Calculated properties

crystal; case; theory; remark; result
PdSn4/Si(100); -; r2SCAN with HSE06 band edges; this method failed its lab check; "n-type Schottky barrier height 0.68 eV; p-type Schottky barrier height 0.44 eV"
ScN(100) [Fm-3m]/ZnO(10-10) [P6_3mc] interface; -; r2SCAN+rVV10; -; "work of separation (WoS) 1.39 J m-2; shortest distance across the interface 2.10 Å; interface dipole potential step ΔV -1.10 eV"
InP(110) [F-43m]/CuGaTe2(110) [I-42d] stack; -; r2SCAN+rVV10; -; hole barrier from InP into CuGaTe2 -0.87 eV
Ge-for-Al or Ge-for-In substitution at the heterointerface of In0.5Al0.5As on (001)-oriented InP; 0.72 × 10¹⁴ atoms per square centimeter; r2SCAN; -; "ΔE_seg (InP bulk → interface) -0.06 eV; ΔE_seg (In0.5Al0.5As bulk → interface) 0.00 eV"
P-3m1 Mg(OH)2(0001) on Fm-3m TaC(100); -; r2SCAN+rVV10; "an idealized interface; this method failed its lab check"; "high-frequency (clamped-ion) inverse interface capacitance 2.6 m²/F; interface contribution to EOT (frozen ions) 0.9 Å"
baddeleyite-structured ZrO2(001) covered by K(110); -; r2SCAN+rVV10; -; film–substrate separation 2.02 Å
Ag2ZnSiS4(010) [Pc] with a TaNi2(001) [I4/mmm] overlayer; -; r2SCAN+rVV10 with HSE06 band edges; this method failed a lab check: a barrier's change between two metals on one substrate; "n-type Schottky barrier height 1.32 eV; p-type Schottky barrier height 1.67 eV"
La2Hf2O7(110) [Fd-3m] with a Bi3Se4(0001) [R-3m] overlayer; -; r2SCAN+rVV10 with HSE06 band edges; this method failed a lab check: a barrier's change between two metals on one substrate; "n-type Schottky barrier height 3.89 eV; p-type Schottky barrier height 2.01 eV"
CrN(100) [Fm-3m] with a Nb2B3(010) [Cmcm] overlayer; -; r2SCAN+rVV10 with HSE06 band edges; this method failed a lab check: a barrier's change between two metals on one substrate; "n-type Schottky barrier height 0.27 eV; p-type Schottky barrier height 1.35 eV"
MnSb(10-10) [P6_3/mmc]/SnO2(100) [P4_2/mnm] interface; -; r2SCAN+rVV10; this method failed a lab check: work of separation; work of separation (WoS) 0.94 J m-2
KMgF3(100) [Pm-3m] with a Ta(110) [Im-3m] overlayer; -; r2SCAN+rVV10 with HSE06 band edges; this method failed a lab check: a barrier's change between two metals on one substrate; "n-type Schottky barrier height 3.02 eV; p-type Schottky barrier height 6.78 eV"
Mo substituting for Ti at the interface between C49-TiSi2(010) and Si0.5Ge0.5(001); 1.62 × 10¹⁴ atoms per square centimeter; HSE06; "an idealized interface; the same calculation in r2SCAN failed its lab check"; "ΔE(X_Ti, layer 2 of C49-TiSi2), referenced to the main interface site 0.00 eV; −E_seg for a dopant on the Ti site in bulk C49-TiSi2, with E_seg = E(main interface site) − E(bulk) 0.83 eV"
InSe(0001) [P-6m2]/K2SiF6(111) [Fm-3m] stack; -; r2SCAN+rVV10 with HSE06 band edges; -; "hole barrier from InSe into K2SiF6 4.01 eV; electron barrier from K2SiF6 into InSe -5.09 eV"
AlInAs2(001) [P-4m2] [zincblende (100)]/ZnSnAs2(100) [I-42d] stack, lattice match 3; -; r2SCAN+rVV10 with dielectric-dependent hybrid r2SCAN band edges; not checked against measurements; "hole barrier from AlInAs2 into ZnSnAs2 -0.46 eV; electron barrier from ZnSnAs2 into AlInAs2 0.51 eV"
CdSnAs2(110) [I-42d]/AgAlTe2(110) [I-42d] stack; -; r2SCAN+rVV10; not checked against measurements; "hole barrier from CdSnAs2 into AgAlTe2 0.12 eV; electron barrier from AgAlTe2 into CdSnAs2 -1.46 eV"
crystalline Ir3Nb on a-Al2O3, interfacial oxygen 2 nm⁻²; -; r2SCAN; a learned potential made the glass; "workfunction of the detached gate metal 5.044 eV; unrelaxed W_sep 2.563 J m-2"
P-3m1 Sb2Te(0001) on P63/mmc La(0001); -; r2SCAN+rVV10; -; "work of separation (WoS) 1.88 J m-2; shortest distance across the interface 3.02 Å; contact potential difference Φ(Sb2Te) − Φ(La) 1.02 eV"
LaAlO3(110) [Pm-3m]/InGaSb2(100) [P-4m2] [zincblende (110)] interface; -; r2SCAN+rVV10; -; "work of separation (WoS) 0.64 J m-2; shortest distance across the interface 1.90 Å; interface dipole potential step ΔV -0.27 eV"
YTaO4(010) covered by TiN(001); -; r2SCAN+rVV10 with HSE06 band edges; -; n-type Schottky barrier height 0.61 eV
P63/mmc Tb(0001) on Fm-3m ErSb(100); -; r2SCAN+rVV10; -; "work of separation (WoS) 1.97 J m-2; shortest distance across the interface 3.17 Å; contact potential difference Φ(Tb) − Φ(ErSb) -0.77 eV"
HfOs on InGaAs2(001); -; r2SCAN with HSE06 band edges; this method failed its lab check; "n-type Schottky barrier height -0.09 eV; p-type Schottky barrier height 0.61 eV"
InAs/Al0.375Ga0.625As0.0625Sb0.9375 on GaSb(110); -; HSE06 with spin–orbit coupling; -; "electron barrier from InAs into Al0.375Ga0.625As0.0625Sb0.9375 1.169 eV; hole barrier from InAs into Al0.375Ga0.625As0.0625Sb0.9375 -0.419 eV; theoretical E_g(InAs) 0.253 eV; theoretical E_g(Al0.375Ga0.625As0.0625Sb0.9375) 1.004 eV"
P4/mbm V3B2(100) on P-4m2 InGaSb2(100) [zincblende (110)]; -; r2SCAN+rVV10; -; "shortest distance across the interface 2.07 Å; interface dipole potential step ΔV -0.78 eV"
WRh3/β-Ga2O3(100); -; r2SCAN; -; γ_int 2.32 J m-2
amorphous Zn0.6Ti0.4O1.4 on 4H-SiC; -; dielectric-dependent PBE0; a learned potential made the glass; theoretical band gap of the dielectric 4.801 eV
ErAs on ZnS(001); -; r2SCAN; -; γ_int -0.67 J m-2
AlGa3N4(010) [Cm] [wurtzite (11-20)] with a ScB2(11-20) [P6/mmm] overlayer; -; r2SCAN+rVV10 with HSE06 band edges; this method failed a lab check: a barrier's change between two metals on one substrate; "n-type Schottky barrier height 0.81 eV; p-type Schottky barrier height 2.92 eV"
Si→B substitution at the TiSi(111)/Si(001) junction interface; 1.12 × 10¹⁴ atoms per square centimeter; HSE06; "an idealized interface; the same calculation in r2SCAN failed its lab check"; change in the conduction-band Schottky barrier with dopant segregation (doped − undoped) 0.04 eV
monolayer phosphorene stacked on monolayer ZrNI; -; r2SCAN+rVV10 with HSE06 band edges; -; electron barrier from ZrNI into phosphorene 0.404 eV
monolayer WSTe stacked on monolayer HfSe2; -; HSE06 with r2SCAN's spin-orbit shift; unreliable, as it has next to no gap; "theoretical E_g(HfSe2) 1.132 eV; theoretical E_g(WSTe) 1.649 eV"
ScNi2(100) [Fd-3m]/NbSe3(001) [P2_1/m] interface; -; r2SCAN+rVV10; -; "work of separation (WoS) 2.55 J m-2; shortest distance across the interface 2.30 Å; contact potential difference Φ(ScNi2) − Φ(NbSe3) -1.47 eV"
PtTe2(0001) [P-3m1]/TiO2(101) [I4_1/amd] interface; -; r2SCAN+rVV10; -; "shortest distance across the interface 3.01 Å; interface dipole potential step ΔV -0.71 eV"